First-principles data

1. ZrNiSi2 (space group P4/mmm): PBE formation energy per atom -0.48 eV/atom
2. SnCr2V (space group Fm-3m, no. 225): r2SCAN (remark: doubtful) net magnetization 0.75 Bohr magnetons per atom
3. As (arsenic) (space group Pm-3m, no. 221): PET-MAD-S 1.6 (machine-learned potential) bulk modulus 73 GPa [experiment: As (R-3m): bulk modulus = 63.1 GPa (298 K)]
4. PtFe4 (space group I4/mmm, no. 139): MACE-MPA-0 (machine-learned potential) average volume per atom 12.8 Å³ per atom